Simulation summary

| compound | system | method | on-site force constant (stiffest axis, with all other atoms held) [eV/Å²] | on-site force constant (middle axis, with all other atoms held) [eV/Å²] | on-site force constant (softest axis, with all other atoms held) [eV/Å²] |
|---|---|---|---|---|---|
| Si | substitutional germanium dopant paired with a nitrogen interstitial, charge -1, C1 symmetry, atom: the defect's N, with 2 Si as neighbours | r2SCAN | 62.2 | 6.44 | 0.74 |
| 4H-SiC | fluorine substitutional on carbon paired with a titanium substitutional on silicon, 4H polytype, charge +3, C1 symmetry, atom: the defect's F, with 3 Si and 1 Ti as neighbours | r2SCAN | 11.2 | 3.70 | 3.02 |
| m-HfO₂ | indium substitutional on hafnium paired with a sulfur substitutional on oxygen, charge +3, at a 4-fold site of O, C1 symmetry, atom: the defect's S, with 2 O, 1 In and 2 Hf as neighbours | r2SCAN | 34.7 | 29.3 | 12.6 |